Calculated properties

DD-r2SCAN run on alpha-quartz SiO2 (space group P3221), C on O's site, net spin 0 μB at charge +2 and 1 μB at charge +1 (remark: one charge is never the lowest (negative U); such values missed their lab check) finished: 0 K emission peak width (FWHM) for capture of a CBM electron by the +2 charge state = 0.82 eV, luminescence band width at 0 K for capture of a hole by the defect with charge +1 = 0.82 eV
r2SCAN run on hexagonal La2O3 (space group P-3m1), interstitial H, net spin 0 μB at charge +1 and 1 μB at charge 0 (remark: one charge is never the lowest (negative U); the host also self-traps holes; such values missed their lab check) finished: luminescence band width at 0 K for capture of a hole by the defect with charge 0 = 0.46 eV
DD-r2SCAN run on 4H-SiC (space group P63mc), vacancy of C next to a vacancy of C, on the hexagonal site of C and the quasi-cubic site of C, net spin 0 μB at charge +2 and 1 μB at charge +1 (remark: such values missed their lab check) finished: 0 K emission peak width (FWHM) for capture of a CBM electron by the +2 charge state = 0.40 eV, luminescence band width at 0 K for capture of a hole by the defect with charge +1 = 0.39 eV
HSE06 run on silicon, Fe at a substitutional site (Fe_Si), spin-polarized, total moment 4 μB at charge state 0 and 5 μB at charge state -1 (remark: the spin is unsure; such values missed their lab check) finished: 0 K emission peak width (FWHM) for capture of a CBM electron by the 0 charge state = 0.10 eV
HISS run on monoclinic hafnium dioxide, Hf-site Pd (Pd_Hf), spin-polarized, total moment 2 μB at charge state +2 and 1 μB at charge state +1 (remark: such values missed their lab check) finished: 0 K emission peak width (FWHM) for capture of a CBM electron by the +2 charge state = 0.47 eV
r2SCAN run on wurtzite GaN (space group P63mc), interstitial W, net spin 0 μB at charge +6 and 1 μB at charge +5, in a metastable form at charge +5 (remark: the same atoms are lower as another defect; an unsure charge correction; one charge would lose its carrier to a band; such values missed their lab check) finished: 0 K emission peak width (FWHM) for capture of a CBM electron by the +6 charge state = 0.35 eV
r2SCAN run on alpha-Al2O3 (space group R-3c), Ir on Al's site, net spin 2 μB at charge +2 and 1 μB at charge +1 (remark: such values missed their lab check) finished: 0 K emission peak width (FWHM) for capture of a CBM electron by the +2 charge state = 0.68 eV
HISS run on β-silicon nitride, Si-site Fe (Fe_Si), spin-polarized, total moment 5 μB at charge state -1 and 4 μB at charge state -2 (remark: such values missed their lab check) finished: 0 K emission peak width (FWHM) for capture of a CBM electron by the -1 charge state = 0.60 eV, luminescence band width at 0 K for capture of a hole by the defect with charge -2 = 0.61 eV
r2SCAN run on germanium, N at a substitutional site (N_Ge), spin-polarized, total moment 0 μB at charge state +1 and 1 μB at charge state 0 (remark: such values missed their lab check) finished: 0 K emission peak width (FWHM) for capture of a CBM electron by the +1 charge state = 0.05 eV
HSE06 run on beta-Ga2O3 (space group C2/m), Te on O's site, on the O site with 3 Ga neighbours at a mean 1.91 Å, net spin 0 μB at charge +6 and 1 μB at charge +5, in a metastable form at charge +6 (remark: it has rearranged away from the named sites; the same atoms are lower as another defect; one charge is never the lowest (negative U); an unsure charge correction; such values missed their lab check) finished: 0 K emission peak width (FWHM) for capture of a CBM electron by the +6 charge state = 0.52 eV
r2SCAN run on monoclinic zirconium oxide, O-site Te (Te_O), O site with 3 Zr ligands, mean bond length 2.09 Å, net spin moment 1 μB when the charge is +1 and 0 μB when it is 0 (remark: it has rearranged away from the named sites; one charge is never the lowest (negative U); the host also self-traps holes; such values missed their lab check) finished: luminescence band width at 0 K for capture of a hole by the defect with charge 0 = 0.44 eV
r2SCAN run on gallium(III) arsenide, Ga-site Ti (Ti_Ga), spin-polarized, total moment 0 μB at charge state +1 and 1 μB at charge state 0 (remark: such values missed their lab check) finished: 0 K emission peak width (FWHM) for capture of a CBM electron by the +1 charge state = 0.11 eV, luminescence band width at 0 K for capture of a hole by the defect with charge 0 = 0.11 eV